DFT results

Sr2Pd4InGa (C2/c) | PET-OMat-S (machine-learned potential) | Hill shear modulus 21.33 GPa | VRH Young's modulus 55.76 GPa | maximum zone-centre phonon frequency ω_max of the modelled cell 208.4 cm-1 | formation energy referenced to the Pmmn phases of SrPd2In and SrPd2Ga 2.068 meV atom⁻¹ | Poisson's ratio (Voigt–Reuss–Hill average) 0.307 | longitudinal wave speed cL in a polycrystal 3.331 km s⁻¹
Ba1 O2 Sr1 (P4/mmm, #123) | SG4 | Hill shear modulus 44.95 GPa | VRH Young's modulus 114.1 GPa | C11 140.1 GPa | C12 58.03 GPa | C13 48.17 GPa | C33 151.5 GPa
Ca1 F12 Sb2 (P-1, #2) | PET-MAD-S 1.6+D3(BJ) (machine-learned potential) | Hill shear modulus 10.14 GPa | VRH Young's modulus 25.79 GPa | Poisson's ratio (Voigt–Reuss–Hill average) 0.272
Cd1 Mg5 S1 Se5 (P31m, #157) | SevenNet-0 (machine-learned potential) | Hill shear modulus 16.54 GPa | VRH Young's modulus 44.31 GPa | C11 69.21 GPa | C12 37.37 GPa | C13 31.01 GPa | C33 76.57 GPa
Ir1 Zn1 Zr2 (P2_1/m, #11) | MACE-MPA-0 (machine-learned potential) | Hill shear modulus 44.35 GPa | VRH Young's modulus 118.7 GPa | Poisson's ratio (Voigt–Reuss–Hill average) 0.338 | longitudinal wave speed cL in a polycrystal 4.332 km s⁻¹ | polycrystalline transverse sound velocity 2.145 km s⁻¹ | Debye temperature (elastic) 268.9 K
Al2 Au4 Cu1 Mg1 (R-3m, #166) | PET-OMAD-S (machine-learned potential) | Hill shear modulus 22.30 GPa | VRH Young's modulus 63.02 GPa | C11 180.0 GPa | C12 103.4 GPa | C13 85.89 GPa | C33 177.0 GPa
Ag1 Al1 Se4 Si1 (I-4, #82) | MACE-MPA-0 (machine-learned potential) | Hill shear modulus 16.04 GPa | VRH Young's modulus 41.42 GPa | C11 48.20 GPa | C12 20.29 GPa | C13 28.92 GPa | C33 44.89 GPa
Bi1 Cd2 O6 Sb1 (R3, #146) | DFT-HSE06 | Hill shear modulus 41.28 GPa | VRH Young's modulus 111.1 GPa | C11 222.5 GPa | C12 129.1 GPa | C13 72.08 GPa | C33 143.6 GPa
Al1 Mn6 Sn5 Zr1 (P-6m2, #187) | PET-OMat-S (machine-learned potential) | Hill shear modulus 69.78 GPa | VRH Young's modulus 166.5 GPa | C11 192.4 GPa | C12 45.89 GPa | C13 29.37 GPa | C33 219.4 GPa
Ag4 Cs3 F12 K1 (P422, #89) | SevenNet-l3i5 (machine-learned potential) | Hill shear modulus 8.74 GPa | VRH Young's modulus 23.30 GPa | maximum zone-centre phonon frequency ω_max of the modelled cell 365.6 cm-1 | formation energy referenced to the I4/mcm phases of CsAgF3 and KAgF3 0.944 meV atom⁻¹ | Poisson's ratio (Voigt–Reuss–Hill average) 0.333 | longitudinal wave speed cL in a polycrystal 2.634 km s⁻¹
Co2 Ni1 Rh1 Ru1 (Cm, #8) | PET-OMat-S (machine-learned potential) | Hill shear modulus 104.4 GPa | VRH Young's modulus 259.2 GPa | maximum zone-centre phonon frequency ω_max of the modelled cell 245.1 cm-1 | formation energy referenced to the Cm phases of RuRhCo3 and RuRhNi3 8.580 meV atom⁻¹ | Poisson's ratio (Voigt–Reuss–Hill average) 0.241 | longitudinal wave speed cL in a polycrystal 5.407 km s⁻¹
Mo4 Nb3 W1 (P4/mmm, #123) | PET-OMat-S (machine-learned potential) | Hill shear modulus 77.11 GPa | VRH Young's modulus 207.8 GPa | C11 378.3 GPa | C12 153.7 GPa | C13 151.2 GPa | C33 373.8 GPa
Al3 Co2 Ni1 (P3m1, #156) | EAM (force field) | Hill shear modulus 72.62 GPa | VRH Young's modulus 189.9 GPa | C11 215.6 GPa | C12 123.1 GPa | C13 118.9 GPa | C33 359.5 GPa
Au1 Ga1 Ni2 (Pmma, #51) | MACE-MPA-0 (machine-learned potential) | Hill shear modulus 40.32 GPa | VRH Young's modulus 111.0 GPa | Poisson's ratio (Voigt–Reuss–Hill average) 0.377 | longitudinal wave speed cL in a polycrystal 4.126 km s⁻¹ | polycrystalline transverse sound velocity 1.835 km s⁻¹ | Debye temperature (elastic) 260.1 K
Ge6 Hf1 Ti8 V1 (I-42m, #121) | PET-OMat-S (machine-learned potential) | Hill shear modulus 61.47 GPa | VRH Young's modulus 159.2 GPa | maximum zone-centre phonon frequency ω_max of the modelled cell 307.8 cm-1 | formation energy referenced to the I4/mcm phases of Ti4VGe3 and Ti4HfGe3 -0.915 meV atom⁻¹ | Poisson's ratio (Voigt–Reuss–Hill average) 0.295 | longitudinal wave speed cL in a polycrystal 5.604 km s⁻¹
Cs1 Hg3 Rb1 S8 Sn2 (P1, #1) | DFT-r2SCAN | Hill shear modulus 6.56 GPa | VRH Young's modulus 17.29 GPa | formation energy referenced to the P-1 phases of Cs2Hg3Sn2S8 and Rb2Hg3Sn2S8 0.718 meV atom⁻¹ | Poisson's ratio (Voigt–Reuss–Hill average) 0.319 | longitudinal wave speed cL in a polycrystal 2.252 km s⁻¹ | polycrystalline transverse sound velocity 1.162 km s⁻¹
Al8 Ir2 Ti1 (Immm, #71) | PET-MAD-S 1.6 (machine-learned potential) | Hill shear modulus 76.38 GPa | VRH Young's modulus 189.2 GPa | Poisson's ratio (Voigt–Reuss–Hill average) 0.238
Ag1 Al2 Ti1 (I-4m2, #119) | EAM (force field) (remark: doubtful: it relaxed to a cell whose proportions differ from the given one's by over 8%) | Hill shear modulus 20.32 GPa | VRH Young's modulus 56.29 GPa | C11 97.55 GPa | C12 76.08 GPa | C13 72.95 GPa | C33 96.00 GPa
nickel aluminum oxide (NiAl2O4) (Fd-3m, #227) | SevenNet-l3i5 (machine-learned potential) | Hill shear modulus 43.85 GPa | VRH Young's modulus 122.7 GPa | C11 235.3 GPa | C12 186.1 GPa | C44 64.61 GPa | Poisson's ratio (Voigt–Reuss–Hill average) 0.399
I6 Li2 Se1 (R-3, #148) | MACE-MPA-0+D3(BJ) (machine-learned potential) | Hill shear modulus 8.82 GPa | VRH Young's modulus 22.50 GPa | C11 39.86 GPa | C12 12.37 GPa | C13 8.98 GPa | C33 19.58 GPa
Ag1 F4 Sb1 (P4/mmm, #123) | DFT-r2SCAN | Hill shear modulus 27.26 GPa | VRH Young's modulus 74.06 GPa | C11 144.2 GPa | C12 75.86 GPa | C13 59.04 GPa | C33 117.1 GPa
Ga3Al3P2As4 (Pm) | PET-OMat-S+D3(BJ) (machine-learned potential) | Hill shear modulus 42.28 GPa | VRH Young's modulus 106.7 GPa | Poisson's ratio (Voigt–Reuss–Hill average) 0.261 | calculated Vickers hardness (empirical relation) 6.385 GPa
As3 In7 P4 (Cm, #8) | PET-MAD-S 1.6 (machine-learned potential) | Hill shear modulus 27.42 GPa | VRH Young's modulus 71.53 GPa | Poisson's ratio (Voigt–Reuss–Hill average) 0.304 | calculated Vickers hardness (empirical relation) 4.141 GPa
Bi3 C2 N1 Sc9 (P-3m1, #164) | PET-OMat-S (machine-learned potential) | Hill shear modulus 56.02 GPa | VRH Young's modulus 139.5 GPa | maximum zone-centre phonon frequency ω_max of the modelled cell 470.5 cm-1 | formation energy referenced to the Pm-3m phases of Sc3BiN and Sc3BiC -3.381 meV atom⁻¹ | Poisson's ratio (Voigt–Reuss–Hill average) 0.245 | longitudinal wave speed cL in a polycrystal 5.146 km s⁻¹